Computed values

At the PET-OMat-S (machine-learned potential) level, PdAu$_4$Ag$_3$ (I4/mmm) shows an elastic constant C44 of 38.10 GPa, a Poisson's ratio (Hill average) of 0.401, a longitudinal speed of sound in a polycrystal of 3.222 km/s, a transverse speed of sound in a polycrystal of 1.308 km/s and an elastic Debye temperature of 169.9 K.
At the MEAM (force field) level, Zr$_5$Ag (P4/mmm) shows an elastic constant C44 of 57.57 GPa, a Poisson's ratio (Hill average) of 0.327, a longitudinal speed of sound in a polycrystal of 4.617 km/s, a transverse speed of sound in a polycrystal of 2.343 km/s and an elastic Debye temperature of 277.9 K.
According to SevenNet-l3i5 (machine-learned potential), BaSr$_2$Sc$_2$O$_6$ (I4/mmm) has an elastic constant C44 of 45.47 GPa, a Poisson's ratio (Hill average) of 0.305, a longitudinal speed of sound in a polycrystal of 5.771 km/s, a transverse speed of sound in a polycrystal of 3.059 km/s and an elastic Debye temperature of 401.5 K.
At the PET-OMAD-S (machine-learned potential) level, Hf$_6$VCN$_6$ (I4/mmm) shows an elastic constant C44 of 117.0 GPa and a Poisson's ratio (Hill average) of 0.240.